First-principles data

- monoclinic HfO2 (space group P21/c), Si on Hf's site next to interstitial O, charge -2, at a 3-fold site of O, C1 symmetry, atom: the defect's O, with 3 Hf and 3 O as neighbours: DFT-r2SCAN on-site force constant along the stiffest axis (all other atoms fixed) 22.0 eV/Å², on-site force constant along the intermediate principal axis (all other atoms fixed) 16.2 eV/Å², on-site force constant along the softest direction (all other atoms fixed) 7.33 eV/Å²
- 4H-SiC, pair made of interstitial H and interstitial H, 4H polytype, charge 0, C3v symmetry, atom: one of the defect's two H, with 1 H as neighbours: DFT-r2SCAN on-site force constant along the stiffest axis (all other atoms fixed) 33.4 eV/Å², on-site force constant along the intermediate principal axis (all other atoms fixed) 1.89 eV/Å², on-site force constant along the softest direction (all other atoms fixed) 1.83 eV/Å², harmonic zero-point energy difference (H minus D) 69 meV
- diamond cubic Si (space group Fd-3m, No. 227), pair made of substitutional Pt and interstitial O, charge -1, Cs symmetry, atom: the defect's O, with 2 Si as neighbours: DFT-r2SCAN on-site force constant along the stiffest axis (all other atoms fixed) 59.6 eV/Å², on-site force constant along the intermediate principal axis (all other atoms fixed) 1.54 eV/Å², on-site force constant along the softest direction (all other atoms fixed) 1.10 eV/Å²
- beta-Si<sub>3</sub>N<sub>4</sub>, pair made of Hf at the Si position and Mg at the Si position, charge -2, C1 but nearly Cs symmetry, atom: the defect's Mg, with 4 N as neighbours: DFT-r2SCAN on-site force constant along the stiffest axis (all other atoms fixed) 24.5 eV/Å², on-site force constant along the intermediate principal axis (all other atoms fixed) 19.8 eV/Å², on-site force constant along the softest direction (all other atoms fixed) 13.5 eV/Å²
- quartz (SiO<sub>2</sub>) (space group P3<sub>2</sub>21, No. 154), pair made of Sn at the Si position and interstitial H, charge -1, C1 symmetry, atom: the defect's H, with 1 O as neighbours: DFT-r2SCAN on-site force constant along the stiffest axis (all other atoms fixed) 35.0 eV/Å², on-site force constant along the intermediate principal axis (all other atoms fixed) 3.72 eV/Å², on-site force constant along the softest direction (all other atoms fixed) 2.61 eV/Å², harmonic zero-point energy difference (H minus D) 87 meV